Computed values

crystal  symmetry  theory  remark  computed band gap E_g [eV]
Ga35BN36  P3m1  r²SCANh  -  3.19
TmBiTe3  R3m, #160  r²SCAN+D4  4f levels left out  1.33
BiAsS3  Pnma, #62  HSE06 hybrid DFT  -  1.54
Cs2NaGaP2  Ibam, #72  HSE06 hybrid DFT  -  2.16
CsAuTe  Pmma  G0W0 with spin-orbit coupling  -  2.27
Sr3SiO5  I4/mcm  r2SCAN meta-GGA  -  4.65
Ba3Y2F12  P4/mbm  HSE06 hybrid DFT  -  9.40
In15GaTe8S16  Cm, #8  HSEsol  -  2.50
ScSbO3  R3m  HSE06 hybrid DFT  -  4.64
SrLa2Al2O7  Cmcm, #63  HSE06 hybrid DFT  -  4.70
Gd3WO6(BO3)  P63, #173  r2SCAN meta-GGA  -  3.69
Ag2Ga2Se3S  C2, #5  DD-RSH-CAM with spin-orbit coupling  -  2.16
Ca2(O2)F2  P-3m1, #164  r²SCAN+rVV10  -  3.94
Lu3SbO7  Cmcm, #63  HSE06 hybrid DFT  -  4.58
MgHgZn2S4  I-42m, #121  an optimally tuned hybrid with spin-orbit coupling  -  3.22
Sr2PbO4-type cadmium stannate  -  HSE06 hybrid DFT  -  2.05
Ag2HgSnSe2S2  P1  G0W0 with spin-orbit coupling  -  0.98
Sc2Ni3P4  Cmce, #64  r2SCAN meta-GGA  -  0.00
AgInAl4Se8  C2, #5  r2SCAN meta-GGA  -  1.18
Ag2InBSe4  I-4, #82  HSE06 with spin-orbit coupling  -  1.50
Ca16Al23SbO52  I-4, #82  HSE06 hybrid DFT  -  2.93
KGa(SO4)2  C2/m  an optimally tuned hybrid with spin-orbit coupling  -  9.20
Sc15ZrMo8O48  P1, #1  HSE06 hybrid DFT  -  1.35
Ba2Ag2HfSe5  C2/m, #12  DD-RSH-CAM with spin-orbit coupling  -  1.07
TiSnO4  P21212  HSE06 hybrid DFT  -  4.16
Pb27AuTi2O33  P1, #1  HSE06 hybrid DFT  -  1.70
LuCuW2O8  P2/c, #13  DD-r²SCANH with spin-orbit coupling  -  2.13
zircon-type samarium arsenate  -  r2SCAN meta-GGA  4f levels left out  4.85
Mg2VN3  Cmc21, #36  HSE06 hybrid DFT  -  3.04
CuAu-ordered InAlAs2  P-4m2, #115  HSE06 hybrid DFT  -  1.53
HfMoN2  Pnma, #62  HSE06 hybrid DFT  -  0.00
tricalcium uranate  P21/c, #14  HSE06 hybrid DFT  -  4.07